In3AlO6 (space group P-6m2) / HSE06 / E_form -2.0 eV/atom
In₆PSb₅ (space group P3m1) / HSE06 / theoretical Eg 0.0 eV